Computed values

Formula; System; Functional; Remark; Shortest distance from the molecule's H to the surface's O [Å]; Net Bader charge of the adsorbed molecule [e]
SiO2 (amorphous, 4.1 OH/nm²) with the adsorbate from O-H* + Ru(PhEt)(Et-chd) → O-Ru(PhEt)(Et-chd·H)*; H2 adsorbed, 1.45 nm² surface unit cell; r2SCAN+rVV10; "one patch of a glass that a learned potential made; the precursor's own reaction is doubtful; the slab has a lower form"; 2.64; 0.00